Simulation summary

PBEsol ΔSCF on r2SCAN+rVV10 geometries gives a surface Zn atom (bonded to H and 3 O; 1.0 Å below the adsorbate-free surface's top heavy atom) beside reacted SiH4 (split into SiH3 (on O) and H (on Zn)) on hydroxyl-covered wurtzite-type ZnO(0001) bearing 5.6 bridge-bonded OH groups per square nanometer (adsorption density 0.92 nm⁻²) (remark: its lab check passed, but had no case like this; the slab has an unscreened polarization field; the slab's own field lowers the top's lines by roughly 0.2 eV against the substrate's; other products may be lower) a Zn 2p3/2 binding energy shift relative to the substrate peak of -0.06 eV.
PBEsol ΔSCF on r2SCAN+rVV10 geometries predicts that a Zn atom (in C2H5Zn; bonded to C, and to 2 O of the surface) of the adsorbed product of the step ZnEt2 → ZnEt* + Et* on pristine rutile TiO₂(110) (adsorption density 0.87 nm⁻²) (remark: not checked against measurements; the product may have lower forms) has a Zn 2p3/2 CLS relative to Zn with 2 C neighbors in gaseous Zn(C2H5)2 of -0.77 eV.
PBEsol ΔSCF on r2SCAN+rVV10 geometries gives a Zn atom (in C2H5Zn; bonded to C, and to 2 S of the surface) of the adsorbed product of the step S-H* + ZnEt2 → S-ZnEt* + C2H6 on (SH + H)/Ge(100)-(2×1) (one pair per dimer, all SH on one side of the row) (adsorption density 0.78 nm⁻²) (remark: not checked against measurements; the product may have lower forms) a Zn 2p3/2 CLS relative to Zn with 2 C neighbors in gaseous Zn(C2H5)2 of -1.57 eV.
PBEsol ΔSCF on r2SCAN+rVV10 geometries predicts that a Zn atom (in C2H5Zn; bonded to C, and to 3 F of the surface) of reacted ZnEt2 (split into C2H5Zn (on F) and C2H5 (on Al)) on (0001)-oriented AlN with three-quarters of a monolayer of fluorine atoms, referenced to the topmost aluminum layer (adsorption density 1.00 nm⁻²) (remark: not checked against measurements; the slab has an unscreened polarization field; other products may be lower) has a Zn 2p3/2 CLS relative to Zn with 2 C neighbors in gaseous Zn(C2H5)2 of -0.54 eV.